First-principles data

| Compound | Space group | Theory | Atomic volume [A^3/atom] |
|---|---|---|---|
| rhombohedral Br1 Ca1 P1 Sr1 | R3m, rhombohedral | HSE06 | 29.8 |